First-principles data

amorphous TiO$_{2}$ with 4.1 OH per 100 Å² of surface, MoCl5 adsorbed on a full inhibitor layer of butanethiol (bound by BuSH + OH* → C4H9S* + H2O; 2.7 per nm²), 1.46 nm² cell by r2SCAN+rVV10 (remark: one patch of a glass that a learned potential made) -> shortest chlorine–titanium distance, from the molecule to the surface 2.45 Å, closest approach of the molecule's Mo to any inhibitor S atom 2.43 Å, Mo height of the precursor above the pristine layer's top heavy atom -1.0 Å, adsorbate net charge from Bader analysis -0.33 e
bare C54-TiSi2(001), MoCl5 adsorbed on a full inhibitor layer of (dimethylamino)trimethylsilane (bound by SiMe3(NMe2) → SiC3H9* + C2H6N*; 1.3 per nm²), 1.57 nm² cell by r2SCAN+rVV10 (remark: the slab has a lower form) -> shortest chlorine–titanium distance, from the molecule to the surface 2.34 Å, shortest molybdenum–silicon distance, from the molecule to the surface 2.50 Å, Mo height of the precursor above the pristine layer's top heavy atom -1.4 Å, adsorbate net charge from Bader analysis -2.02 e